Computed values

crystal & symmetry & theory & bulk modulus [GPa] \\
\hline
Pb3Zn3Te5Se & Cm, No. 8 & r2SCAN+rVV10 & 24 \\